Calculated properties

## silicon vacancy near the interface between SiO2 and Si(001) in model 3, 4.9 Å into the Si from interface 1, Si coordination 4
DFT (r2SCAN) results
remark: one site in one model; a nearby site is lower; a lower state of another sort isn't counted; the same calculation in HSE06 missed its lab check
thermodynamic charge-state transition energy (-1/-2) from the top of the silicon valence band: 0.35 eV

## interstitial C near the interface of HfO2/SiO2 on Si(001) (model 2), 0.1 Å into the amorphous SiO2 from interface 3, the second interface of SiO2 with HfO2, bonded to 2 O + 1 Si at charge +2, bonded to 1 Hf + 1 O + 1 Si at charge -1
HISS results
remark: one site in one model; includes a wider rearrangement of the stack; not converged with the cell's size; the same calculation in HSE06 missed its lab check
thermodynamic charge-state transition energy (+2/0) from the top of the silicon valence band: 0.73 eV

## O vacancy near the interface of Hf0.5Zr0.5O2/SiO2 on the Si(001) substrate, 0.6 Å into the amorphous SiO2 from interface 2, the first interface of SiO2 with Hf0.5Zr0.5O2, at a site bonded to 2 Si
hybrid DFT (HSE06) results
remark: one site in one model; one charge is only metastable; the carrier is trapped on other atoms nearby; not converged with the cell's size; this method missed its lab check
thermodynamic charge-state transition energy (+1/0) from the top of the silicon valence band: -1.76 eV
(+1/0) charge transition level below the CBM of Si: 2.89 eV
defect level (+1/0) above EV of a-SiO2: 1.75 eV
(+1/0) charge transition level below the CBM of amorphous SiO2: 5.72 eV
defect level (+1/0) above EV of a-Hf0.5Zr0.5O2: 1.34 eV
(+1/0) charge transition level below the CBM of amorphous Hf0.5Zr0.5O2: 3.97 eV

## near-interface O interstitial in HfO2/Si(001), 0.6 Å into the Si from interface 2, the lower (001) face of Si against HfO2, bonded to 2 Si at charge 0, bonded to 1 Hf + 1 Si at charge -2
HISS results
remark: one site in one model; one charge is only metastable; includes a wider rearrangement of the stack; its rebonding leaves an atom further out short of a bond; the defect moves or rebonds away from this site; its depth differs with its charge; the same calculation in HSE06 missed its lab check
thermodynamic charge-state transition energy (0/-1) from the top of the silicon valence band: 1.99 eV
thermodynamic charge-state transition energy (-1/-2) from the top of the silicon valence band: 1.52 eV